DFT results

1. strontium zinc oxide (SrZn₂O₃) (No. 36): HSE06 with spin-orbit coupling where it matters, over all directions mean electron effective mass 0.34 m_e
2. corundum-type In₂O₃ (No. 167): r2SCAN+rVV10, without spin-orbit coupling, over all directions mean electron effective mass 0.20 m_e; vs observed: In2O3 (Ia-3): electron mass 0.3 m_e (density-of-states)
3. Ag2InBSe4 (I-4): HSE06 with spin-orbit coupling where it matters, over all directions mean electron effective mass 0.14 m_e
4. Ba2PrInTe5 (Cmc21): HSE06 with spin-orbit coupling where it matters (remark: without spin-orbit coupling) mean electron effective mass 0.25 m_e
5. tin sulfide (Sn₃S₄) (No. 12): HSE06 with spin-orbit coupling where it matters mean electron effective mass 0.21 m_e
6. anti-Ruddlesden–Popper Bi₂Ca₄O: r2SCAN, without spin-orbit coupling, over all directions mean electron effective mass 0.27 m_e
7. thallium indium sulfide (TlIn₅S₆) (No. 11): HSE06 with spin-orbit coupling where it matters, over all directions mean electron effective mass 0.42 m_e
8. barium magnesium oxide (BaMgO₂) (No. 152): r2SCAN, without spin-orbit coupling, over all directions mean electron effective mass 0.47 m_e
9. Cd₃SbCl₃ (No. 6), carriers: both: HSE06 with spin-orbit coupling where it matters mean electron effective mass 0.27 m_e
10. silver zinc indium telluride (AgZnInTe₃) (No. 8): HSE06 with spin-orbit coupling where it matters, over all directions mean electron effective mass 0.10 m_e
11. cesium platinum iodide (Cs₂PtI₄) (No. 123): r2SCAN+rVV10, without spin-orbit coupling, over all directions mean electron effective mass 0.67 m_e
12. In2S3 (R-3c): r2SCAN+rVV10, without spin-orbit coupling, over all directions mean electron effective mass 0.11 m_e
13. potassium titanium fluoride (K₂TiF₆) (No. 164): r2SCAN+U+rVV10, without spin-orbit coupling, over all directions mean electron effective mass 27.51 m_e
14. zinc gold tin sulfide (ZnAu₂SnS₄) (No. 121): HSE06 with spin-orbit coupling where it matters, over all directions mean electron effective mass 0.10 m_e
15. chalcopyrite AlCuTe₂: HSE06 with spin-orbit coupling where it matters, over all directions mean electron effective mass 0.43 m_e
16. ordered Mg₀.₅Cd₀.₅Br₂ (No. 166): r2SCAN+rVV10, without spin-orbit coupling, over all directions mean electron effective mass 0.37 m_e
17. calcium zinc oxide (CaZn₇O₈) (No. 156): HSE06 with spin-orbit coupling where it matters, over all directions mean electron effective mass 0.28 m_e
18. SrSi2O5 (Cmce): r2SCAN, without spin-orbit coupling, over all directions mean electron effective mass 0.45 m_e
19. scandium gallium oxide (ScGaO₃) (No. 12): r2SCAN, without spin-orbit coupling, over all directions mean electron effective mass 0.49 m_e
20. magnesium titanium fluoride (MgTiF₆) (No. 148): r2SCAN+U+rVV10, without spin-orbit coupling, over all directions mean electron effective mass 42.98 m_e
21. chalcopyrite SnMgAs₂, carriers: electrons: HSE06 with spin-orbit coupling where it matters, over all directions mean electron effective mass 0.10 m_e
22. Ga₂MgSiN₄ (No. 31): HSE06 with spin-orbit coupling where it matters, over all directions mean electron effective mass 0.29 m_e
23. HfGeO₄ (No. 88): r2SCAN+rVV10, without spin-orbit coupling, over all directions mean electron effective mass 0.89 m_e
24. ZnLaGeH (No. 156): HSE06 with spin-orbit coupling where it matters, over all directions mean electron effective mass 0.26 m_e